First-principles data

compound, space group, system, functional, remark, phonon thermal conductivity degradation (T = 300 K) [%], increase in thermal resistivity at 300 K [m K/kW]
3C-SiC, -, "O_C defect, charge +1, 1 unpaired electron, no free-carrier scattering, 1e20 defects/cm³", HSE06 (partly with r2SCAN force constants) + T-matrix and Boltzmann transport, the same calculation in r2SCAN missed its lab check on dopants that give free carriers; the defect's scattering is probably a little low; leaves out scattering by the defect's spin or reorientation, 48, 1.7
ZnInGaO4, "R3m, #160", "Ge_In defect, ordered model, charge +1, no free-carrier scattering, 1e20 defects/cm³, averaged over directions", PBEsol (partly with r2SCAN force constants) + T-matrix and Boltzmann transport, "the same calculation in r2SCAN missed its lab check on dopants that give free carriers; the defect's scattering is probably a little low; the real, disordered material conducts heat much less well; probably a little high, from the phonon mesh", 7.5, 3.5
corundum-type Ga2O3, -, "N_O defect, charge -1, no free-carrier scattering, 1e20 defects/cm³, averaged over directions", HSE06 (partly with r2SCAN force constants) + T-matrix and Boltzmann transport, the same calculation in r2SCAN missed its lab check on dopants that give free carriers; the defect's scattering is probably a little low, 2.3, 1.6
AlN, -, "Mo_Al defect, charge +1, 2 unpaired electrons, no free-carrier scattering, 1e20 defects/cm³, averaged over directions", HSE06 (partly with r2SCAN force constants) + T-matrix and Boltzmann transport, the same calculation in r2SCAN missed its lab check on dopants that give free carriers; the defect's scattering is probably a little low; leaves out scattering by the defect's spin or reorientation, 61, 4.6